First-principles data

When the (100) surface of TiMo6 in Fmmm (4.7 Å film) is calculated with DFT-r2SCAN, the surface energy is 3.23 J/m². When rhombohedral Cu6ZrHf(11-20) surface in R-3, No. 148 (3.7 Å thin film) is calculated with MACE-MPA-0 (machine-learned potential), the surface energy is 1.62 J/m².